Calculated properties

TPSSh predicts that C6Br6 in P21/c has a theoretical band-gap energy of 3.2 eV.

HSE06@PBE predicts that GaInO3 in R3m has a theoretical band-gap energy of 1.9 eV. When GaInO3 (β-Ga2O3 type, C2/m) is measured, the band gap is 3.3 eV (approximate).

HSE06@PBE gives ordered Ge0.875Si0.125 in Cm (+1.5% [100] uniaxial strain) a theoretical band-gap energy of 0.7 eV.

DFT-HSE06 gives ZnGeSe in P3m1 (constrained to the HgGeSe lattice) a theoretical band-gap energy of 0.0 eV.